{"compound": "amorphous SiO2 with 4.1 OH per nm²", "system": "reaction BuSH → SBu* + H* (by S-H scission, opening one of the surface's Si-O bonds; BuSH = butanethiol), 1.45 nm² cell, gas at 10 Pa", "method": "transition-state theory on rev-vdW-DF2//r2SCAN+rVV10", "remark": "this method missed its lab check on sticking probabilities; a lower path may exist; one patch of a glass that a learned potential made; the product can fall back, so it assumes a further step that takes 1 s; the slab has a lower form; with estimated vibrations", "log10(net TOF / s⁻¹) at 150 °C, without competing reactions": -12.0, "log10(net TOF / s⁻¹) at 250 °C, without competing reactions": -12.5, "log10(net TOF / s⁻¹) at 350 °C, without competing reactions": -12.8, "log10(net TOF / s⁻¹) at 450 °C, without competing reactions": -13.0}